## NaInBr₂ in R-3m
r²SCAN+rVV10 results
ΔEf: -1.22 eV atom⁻¹

## Ba₂Rh₅B₄(20-1) in C2/m
DFT-r2SCAN results
work function: 2.27 eV